DFT-LDA predicts that Ag<sub>2</sub>PtI<sub>3</sub>Br (space group Amm2, No. 38) has a minimum optical phonon frequency ω<sub>min</sub> at the Γ point (imaginary modes negative) of -63.86 cm^-1.

SevenNet-0 (machine-learned potential) gives ScV<sub>2</sub>O<sub>6</sub> (space group C2/m, No. 12) a minimum optical phonon frequency ω<sub>min</sub> at the Γ point (imaginary modes negative) of -322.6 cm^-1.

DFT (PBEsol) gives Pb<sub>3</sub>Nb<sub>2</sub>HfO<sub>9</sub> (space group P-3m1, No. 164) a minimum optical phonon frequency ω<sub>min</sub> at the Γ point (imaginary modes negative) of -51.86 cm^-1.

PET-OMat-S (machine-learned potential) gives La<sub>2</sub>Ta<sub>2</sub>C<sub>3</sub> (space group C2/m, No. 12) a minimum optical phonon frequency ω<sub>min</sub> at the Γ point (imaginary modes negative) of 98.56 cm^-1.

SevenNet-l3i5 (machine-learned potential) gives Pb2SnSi3C6 (space group P1) a minimum optical phonon frequency ω<sub>min</sub> at the Γ point (imaginary modes negative) of 53.20 cm^-1.

r2SCAN meta-GGA predicts that hcp lutetium has a minimum optical phonon frequency ω<sub>min</sub> at the Γ point (imaginary modes negative) of 68.91 cm^-1.

HSE06 hybrid DFT predicts that NbAgGe2 (space group P4/nmm) has a minimum optical phonon frequency ω<sub>min</sub> at the Γ point (imaginary modes negative) of 49.54 cm^-1.

DFT (PBEsol) predicts that CuH (copper(I) hydride) (space group P6<sub>3</sub>mc, No. 186) has a minimum optical phonon frequency ω<sub>min</sub> at the Γ point (imaginary modes negative) of 93.38 cm^-1.